| Compound | Space group | System | Method | Remark | Result |
|---|---|---|---|---|---|
| MoSi2 | I4/mmm | free-standing 0.63 nm diameter [001] nanowire, 18 atoms per repeat, as Mo6Si12 | PBEsol on rescaled r2SCAN geometries | this method missed its lab check on elements' work functions | electron work function 4.47 eV |
| layer of F adatoms on NiSi(010) with Ni/Si termination (lattice constants b < a < c) | - | 1.16 nm² of surface per periodic cell | rev-vdW-DF2 | the surface itself rearranges | electron work function at a surface coverage of 10.4 nm⁻² 6.33 eV; average QTAIM (Bader) charge per adsorbate at 10.4 nm⁻² -0.83 e |
| single Pb atom on free-standing graphene with a C monovacancy whose 3 edge atoms are substituted by N | - | adsorption minimum, periodically repeated 71-atom sheet | r2SCAN+rVV10 | - | electron work function at the surface on the atom's side 3.18 eV |
| initially clean W(110) after adsorption of 7.1 F atoms per nm² | - | simulation cell with a 0.85 nm² cross-section parallel to the surface | r2SCAN+rVV10 | this method missed its lab check on level shifts | E_vac − EF 5.23 eV; work function change relative to the unmodified surface 0.30 eV |